Calculated properties

ZnSiN2 (zinc silicon nitride) (R3m) ((0001) biaxial strain, ε = -1.5%) was studied in PBEsol on HSE06 bands with spin–orbit coupling (remark: doubtful), where its 300 K hole mobility in the direction normal to the strained plane equals 10.61 cm²/Vs.
Within PBEsol on HSE06 bands with spin–orbit coupling, ScInN2 (P3m1) (-3% biaxial strain in the (0001) plane) (remark: doubtful) is found to have a 300 K hole mobility in the direction normal to the strained plane of 1.064 cm²/Vs.
B2NP (I-42d) was studied in PBEsol on HSE06 bands with spin–orbit coupling, where its 300 K hole mobility in the direction normal to the strained plane equals 108.0 cm²/Vs.
c-boron nitride ((001) biaxial strain, ε = -1.5%) was studied in PBEsol on HSE06 bands with spin–orbit coupling (remark: doubtful), where its 300 K hole mobility in the direction normal to the strained plane equals 642.6 cm²/Vs. In experiments on unstrained BN (cubic, F-43m), the hole mobility is 500 cm²/(V s) (300 K).